{"formula": "IrPdSi2", "sg": "Pmn21, #31", "xc": "MACE-MPA-0 (machine-learned potential)", "formation energy from the elements [eV per atom]": -0.63}
{"formula": "Y2Ni8GaAl", "sg": "Cmmm", "xc": "r2SCAN", "remark": "doubtful: it includes the strain energy of another functional's geometry", "formation energy from the elements [eV per atom]": -0.49}
{"formula": "MgCuO2", "sg": "P4mm, #99", "xc": "rev-vdW-DF2", "formation energy from the elements [eV per atom]": -1.56}
{"formula": "YGa3Al4N8", "sg": "Cm, #8", "xc": "LDA", "remark": "doubtful: it includes the strain energy of another functional's geometry", "formation energy from the elements [eV per atom]": -1.32}
{"formula": "Nb3Co8Al", "sg": "R3m, #160", "xc": "PET-OMat-S (machine-learned potential)", "formation energy from the elements [eV per atom]": -0.20}
{"formula": "ordered In0.5Ga0.5As", "sg": "Cm, #8", "xc": "PBEsol", "formation energy from the elements [eV per atom]": -0.24}
{"formula": "ZnGa2S4", "sg": "R3m, #160", "xc": "MACE-MPA-0+D3(BJ) (machine-learned potential)", "formation energy from the elements [eV per atom]": -0.72}
{"formula": "AgAl3", "sg": "Pm-3m, #221", "xc": "PBE+D3(BJ)", "remark": "doubtful: it includes the strain energy of another functional's geometry", "formation energy from the elements [eV per atom]": 0.05}
{"formula": "Nb2AgCu3", "sg": "P3m1, #156", "xc": "r2SCAN", "formation energy from the elements [eV per atom]": 0.24}
{"formula": "NaLaAsI", "sg": "P4/mmm, #123", "xc": "LDA", "formation energy from the elements [eV per atom]": -1.35}
{"formula": "Hf2VCN2", "sg": "P3m1, #156", "xc": "PBEsol", "remark": "doubtful: it includes the strain energy of another functional's geometry", "formation energy from the elements [eV per atom]": -1.36}
{"formula": "PbHgSSe", "sg": "R3m, #160", "xc": "LDA", "formation energy from the elements [eV per atom]": -0.28}
{"formula": "Rh4PAs", "sg": "R-3m", "xc": "PET-OMat-S (machine-learned potential)", "formation energy from the elements [eV per atom]": -0.60}
{"formula": "Sr2CaMoO6", "sg": "Fm-3m, #225", "xc": "PBEsol", "formation energy from the elements [eV per atom]": -2.73}
{"formula": "ordered InP0.75As0.25", "sg": "I-42m, #121", "xc": "PBEsol", "formation energy from the elements [eV per atom]": -0.20}
{"formula": "SnGeSi2O8", "sg": "Pmmm, #47", "xc": "PBEsol", "remark": "doubtful: it includes the strain energy of another functional's geometry", "formation energy from the elements [eV per atom]": -2.09}
{"formula": "Li4Rh2HgSi", "sg": "R3m, #160", "xc": "LDA", "formation energy from the elements [eV per atom]": -0.45}
{"formula": "Mo3ReS8", "sg": "P-6m2, #187", "xc": "PBEsol+D3(BJ)-ATM", "formation energy from the elements [eV per atom]": -0.93}
{"formula": "Ba10P5ClBr4", "sg": "R-3m, #166", "xc": "PBEsol", "formation energy from the elements [eV per atom]": -1.66}
{"formula": "ScYN2", "sg": "P3m1, #156", "xc": "PBEsol", "formation energy from the elements [eV per atom]": -1.79}
{"formula": "TaCoNiAl", "sg": "P4mm, #99", "xc": "r2SCAN", "remark": "doubtful: it includes the strain energy of another functional's geometry", "formation energy from the elements [eV per atom]": -0.38}
{"formula": "ZrWSi4", "sg": "F222, #22", "xc": "PBE", "remark": "doubtful: it includes the strain energy of another functional's geometry", "formation energy from the elements [eV per atom]": -0.38}
{"formula": "SrSn2O3", "sg": "P21/m, #11", "xc": "PBEsol", "formation energy from the elements [eV per atom]": -1.79}
{"formula": "TaNbVN3", "sg": "P-6, #174", "xc": "PBEsol", "formation energy from the elements [eV per atom]": -1.26}